DFT results

We ran r2SCAN meta-GGA on orthorhombic Cs$_2$RuO$_4$ (space group Pnma, orthorhombic) (remark: without LO-TO splitting) and found that its highest Γ-point phonon frequency is 846 1/cm. When K5ScO4 (space group Pmmn) is calculated with r2SCAN meta-GGA (remark: without LO-TO splitting), the highest Γ-point phonon frequency is 571 1/cm.